Q: What does GGA-PBEsol give for Lu2Zn3Si (Fmmm, orthorhombic) (remark: without LO-TO splitting)?
A: The highest Γ-point phonon frequency is 329 1/cm.

Task: estimate the HSE03+SOC result for BeCu3Te4 (P-43m, cubic) (remark: without LO-TO splitting).
Answer: highest Γ-point phonon frequency 463 1/cm

Task: estimate the rev-vdW-DF2 result for L12 YPd3 (remark: without LO-TO splitting).
Answer: highest Γ-point phonon frequency 189 1/cm

Q: What does SevenNet-l3i5 (machine-learned potential) give for TiCo2Ni (I-4m2, tetragonal) (remark: without LO-TO splitting)?
A: The highest Γ-point phonon frequency is 292 1/cm.

Task: estimate the GGA-PBEsol result for PtCoAl (P-62m, hexagonal) (remark: without LO-TO splitting).
Answer: highest Γ-point phonon frequency 465 1/cm

Task: estimate the GGA-PBEsol result for Sc3Pt4Zn2 (C2/m, monoclinic) (remark: without LO-TO splitting).
Answer: highest Γ-point phonon frequency 273 1/cm

Task: estimate the rigid-ion Morse (force field) result for BaLi2O2 (I41/amd, tetragonal) (remark: without LO-TO splitting).
Answer: highest Γ-point phonon frequency 961 1/cm

Q: What does MACE-MPA-0 (machine-learned potential) give for Ti3Pt3Si2Ge (P-6, hexagonal) (remark: without LO-TO splitting)?
A: The highest Γ-point phonon frequency is 377 1/cm.

Task: estimate the SevenNet-l3i5 (machine-learned potential) result for L12 TiPd3 (Pm-3m) (-2.4% biaxial strain in the (111) plane) (remark: without LO-TO splitting).
Answer: highest Γ-point phonon frequency 242 1/cm

Experimentally, C (diamond, Fd-3m) has a highest zone-centre phonon of 1332 cm⁻¹ (single crystal, Raman).
Q: What does DFT-LDA give for M-carbon (C) (remark: without LO-TO splitting)?
A: The highest Γ-point phonon frequency is 1416 1/cm.

Task: estimate the MACE-MPA-0+D3(BJ) (machine-learned potential) result for Sn4TeS7 (P3m1, trigonal) (+1.5% biaxial strain in the (0001) plane) (remark: without LO-TO splitting).
Answer: highest Γ-point phonon frequency 299 1/cm

Task: estimate the HSE result for YCo2Al2 (I4/mmm, tetragonal) (remark: without LO-TO splitting).
Answer: highest Γ-point phonon frequency 338 1/cm

Task: estimate the r²SCAN result for Li2PbGeSe4 (I-42m, tetragonal) (remark: without LO-TO splitting).
Answer: highest Γ-point phonon frequency 352 1/cm

Q: What does PET-OMAD-S (machine-learned potential) give for Mg4IrPtAl2 (P-6m2) (remark: without LO-TO splitting)?
A: The highest Γ-point phonon frequency is 345 1/cm.

Q: What does MACE-MPA-0 (machine-learned potential) give for Sc2GeS (P3m1, trigonal) (remark: without LO-TO splitting)?
A: The highest Γ-point phonon frequency is 295 1/cm.

Q: What does HSE give for Ti3SnN (Cmcm) (remark: without LO-TO splitting)?
A: The highest Γ-point phonon frequency is 621 1/cm.